DFT results

## gas-phase reaction CH3C(O)OH + Si(NH2)(OSiH3)3 → NH3 + Si(OSiH3)3(OC(O)(CH3)), second reactant: a molecular model of an amino group on oxide; surface modeled: silicon oxynitride
transition-state theory with Eckart tunneling on r2SCAN-D4//ωB97X-D3(BJ) results
remark: not checked against measurements; overstated, as the saddle lies below the reactants
log10 of the high-pressure-limit rate constant (cm³ molecule⁻¹ s⁻¹) at 100 °C: -14.4
log10 of the high-pressure-limit rate constant (cm³ molecule⁻¹ s⁻¹) at 200 °C: -15.0
log10 of the high-pressure-limit rate constant (cm³ molecule⁻¹ s⁻¹) at 300 °C: -15.3
log10 of the high-pressure-limit rate constant (cm³ molecule⁻¹ s⁻¹) at 400 °C: -15.6

## low-density amorphous structure of InGaZnO<sub>4</sub> at 5.53 grams per cubic centimetre, Zn atom (bonded to 4 O; 3.49 Å from the defect) at an O vacancy holding one H (charge +1; as H on metal; the missing O was bonded to 3 In and 1 Ga; nearest metals Ga at 1.9 Å, In at 2.3 Å, In at 2.4 Å, In at 2.5 Å and In at 3.0 Å)
HSE06 on r2SCAN geometries results
remark: such values missed their lab check; a learned potential made the glass
zinc-67 quadrupolar coupling C_Q: -25.7 MHz

## half-Heusler MgNiSb, after r2SCAN structural relaxation
LAK + Boltzmann transport with a constant mean free path results
remark: the same calculation in r2SCAN missed its lab check
Hall carrier concentration n<sub>H</sub> at 295 K (from the magnitude of the mean R<sub>H</sub>): 2.78 ×10²² cm⁻³
ratio of Hall mobility to mean free path (in nm) at 295 K: 2.13 cm²/Vs

## the reaction AlH2(iPr-amd)* → AlH2* + iPr-amd* on Al-terminated θ-CuAl2(001), iPr-amd: N,N'-diisopropylacetamidinate
harmonic transition-state theory on RPBE//rev-vdW-DF2 results
remark: the barrier may be too low, as DFT didn't follow the whole path; DFT didn't follow the whole path
log10 of the reverse rate constant in s⁻¹ at 300 °C, per site at unit coverages: 3.6
common logarithm of the reaction probability per molecule striking the surface from the gas at 300 °C: -13.7